Simulation summary

ωB97M-V/SMD//B3LYP-D4 with no outer waters gives the [Fe(C3H2O4)(OH)(H2O)2]⁻ anion in water (trigonal bipyramidal, quintet, ligand bound by 2 carboxyl O; ligand, in any protonation state: malonate) a lowest Fe–O(carboxyl) Wiberg bond index of 0.18, a highest WBI among the bonds from Fe to the ligand's carboxyl O atoms of 0.21, an iron–hydroxo Wiberg bond order (WBO) of 0.39, a Fe–Ow Wiberg bond index (min) of 0.12 and a WBI_max(Fe–OH₂) of 0.15.